r²SCAN+rVV10 with independent particles and HSE06's gap run on LiBiMgCl6 in No. 146, gap: HSE06, wavelength: 589, thickness: 500 finished: electronic permittivity by independent particles = 3.71